First-principles data

ZrAu2Ga (Fm-3m), (110) surface, 9.3 Å film; r²SCAN+SOC; surface energy: 1.13 J/m2
Mg6RhAg (I4/mmm), (100) surface, 11.4 Å film; r²SCAN+SOC (remark: doubtful: it includes the strain energy of another functional's geometry); surface energy: 0.99 J/m2
MgPb₄S₄Se(100) slab (Imm2, #44), 4.1 Å thick film; r²SCAN; surface energy: 0.27 J/m2
FeCr₂S₄(010) slab (C2/m, #12), 6.2 Å thick film; r²SCAN (remark: doubtful: the reference from which the result counts may be unsound); surface energy: 0.02 J/m2
Ta2NbRu2Cu (P4mm), (110) surface, 4.3 Å film; DFT-LDA (remark: doubtful: it includes the strain energy of another functional's geometry); surface energy: 2.64 J/m2
anticotunnite Li₂O(001) slab, 14.6 Å thick film; PET-OMAD-S (machine-learned potential); surface energy: 0.64 J/m2
Ta4MnSi (P4/mcc), (101) surface, 3.9 Å film; GGA-PBEsol; surface energy: 2.71 J/m2
RuSeTe(001) slab (P2₁/c, #14), 12.3 Å thick film; HISS+SOC (remark: doubtful: it includes the strain energy of another functional's geometry); surface energy: 0.88 J/m2
VRu₃(101̄0) slab (P6₃/mmc, #194), 9.3 Å thick film; PET-MAD-S 1.6 (machine-learned potential); surface energy: 2.67 J/m2
MgYbGa₄(112̄0) slab (P6̄m2, #187), 8.7 Å thick film; SevenNet-0 (machine-learned potential); surface energy: 0.69 J/m2
Hf₂NbVN₄(010) slab (Cm, #8), 7.8 Å thick film; r²SCAN+rVV10; surface energy: 3.03 J/m2
Sr2SiO4 (Fddd), (001) surface, 12.9 Å film; rigid-ion Morse (force field); surface energy: 0.82 J/m2
In₄AlP₃Sb₂(100) slab (I4̄m2, #119), 4.3 Å thick film; r²SCAN; surface energy: 0.51 J/m2
Mg₃RhCu₂In₃(101̄0) slab (P6̄2m, #189), 13.1 Å thick film; r²SCAN; surface energy: 0.87 J/m2
CsRbO2Cl (Cm), (010) surface, 4.9 Å film; GGA-PBEsol (remark: doubtful: the reference from which the result counts may be unsound); surface energy: 0.17 J/m2
MnIr4 (I4/m), (110) surface, 4.2 Å film; HSE (remark: not the ground state; doubtful: it includes the strain energy of another functional's geometry); surface energy: 3.39 J/m2
Ta2WTiC4 (I-4m2), (100) surface, 8.8 Å film; r²SCAN; surface energy: 1.58 J/m2
WPt₅(101̄0) slab (R32, #155), 8.3 Å thick film; DFT-LDA (remark: doubtful: it includes the strain energy of another functional's geometry); surface energy: 2.90 J/m2
Ir₂Co₂NiAl₅(110) slab (P2/m, #10), 5.3 Å thick film; HSE (remark: doubtful: it includes the strain energy of another functional's geometry); surface energy: 2.83 J/m2
CoCuAl₂(110) slab (Fm3̄m, #225), 10.2 Å thick film; HSE (remark: doubtful: it includes the strain energy of another functional's geometry); surface energy: 1.56 J/m2
β-AgAlO₂(100) slab, 8.0 Å thick film; HISS+SOC (remark: doubtful: it includes the strain energy of another functional's geometry); surface energy: 1.21 J/m2
InAlSb₂(112̄0) slab (R3m, #160), 9.0 Å thick film; r²SCAN; surface energy: 0.51 J/m2
La₄Ga₂Al(101̄1) slab (R3̄m, #166), 8.8 Å thick film; HSE (remark: doubtful: it includes the strain energy of another functional's geometry); surface energy: 0.85 J/m2
MgCdZn₂O₄(100) slab (I4̄m2, #119), 4.4 Å thick film; MACE-MPA-0 (machine-learned potential); surface energy: 0.49 J/m2